{"formula": "TiPdPb", "sg": "F-43m", "xc": "DFT-PBEsol", "remark": "doubtful", "static dielectric constant": 32}